Task: estimate the DD-PBE0 on HSE06 geometries result for a Cd$_{\mathrm{Si}}$ center in Si (charge -1, spin 1/2, about Cs symmetry, nucleus: Si with 4 Si at 2.35 to 2.36 Å, 3.72 Å from the atom with the most spin) (remark: sensitive to the k-mesh; the isotropic part lacks core polarization).
Answer: isotropic ²⁹Si hyperfine coupling a -16.7 MHz and axial ²⁹Si hyperfine coupling b (A∥ = a + 2b) -4.21 MHz